First-principles data

Nb₄Ca₂SrBaO₁₂ [I4mm, no. 107]; SevenNet-l3i5 (machine-learned potential); maximum zone-centre vibrational frequency of the computational cell 633.2 cm⁻¹